Calculated properties

We ran LAK on MoMn₂Al (No. 225) ((001) biaxial strain, ε = -4.5%) (remark: doubtful) and found that its net magnetic moment is 1.36 μB per atom.
When Ta₃MoGeP₃ (No. 38) is calculated with PBEsol (remark: without LO-TO splitting), the highest zone-center phonon frequency is 398 cm⁻¹.
When HfZr5Ga3N3 (Cm) is calculated with r²SCAN, the volume is 16.0 Å³ per atom.
We ran r²SCAN+D3(BJ) on BaSeS (No. 63) and found that its mean electron effective mass is 0.57 electron masses.